Cs2GdAlTe4 [I-42m, no. 121] by r2SCAN+rVV10 (remark: the magnetic order is undecided) -> total magnetic moment per atom 0.88 μB/atom
S8O [Pca21] by rev-vdW-DF2 -> total magnetic moment per atom 0.00 μB/atom
V2FePt3 [Cmmm, no. 65] by r²SCAN -> formation enthalpy -0.56 eV per atom
CaCoRu2Si2 [Cmmm, no. 65] by r²SCAN -> formation enthalpy -0.48 eV per atom
LiB [P-42m, no. 111] by r²SCAN -> crystal density 1.53 g cm⁻³, signed distance to the hull of all other phases (positive above) 346 meV per atom, cohesive energy (E_coh) 3.78 eV per atom, Fermi-level density of states 0.11 per eV per atom
CrTiCl8 [F-43m] by PBE -> total magnetic moment per atom 0.20 μB/atom
TlMn2F6 [I-4m2, no. 119] by r2SCAN+U -> total magnetic moment per atom 1.00 μB/atom
Pr2Ti2O5S2 [I4/mmm] by r²SCAN -> atomic volume 15.9 Å3/atom
Rb3U2Cl9 [R-3c, no. 167] by r2SCAN+rVV10 -> crystal density 4.03 g cm⁻³, signed distance to the hull of all other phases (positive above) 88 meV per atom, cohesive energy (E_coh) 4.16 eV per atom
K3Cr4F12 [Pm] by r2SCAN+U -> largest atomic magnetic moment 3.14 μB, magnetic polarization J 0.64 T, ferromagnetic stabilization energy relative to the lowest competing magnetic order 4 meV per magnetic atom
Ba2AuI5 [C2/m, no. 12] by HSE06 -> calculated direct band gap 4.18 eV, crystal density 4.54 g cm⁻³, signed distance to the hull of all other phases (positive above) 24 meV per atom
Fe2O(CO3)2 [P-1] by PBE -> largest atomic magnetic moment 3.30 μB, magnetic polarization J 0.00 T, ferromagnetic stabilization energy relative to the lowest competing magnetic order -362 meV per magnetic atom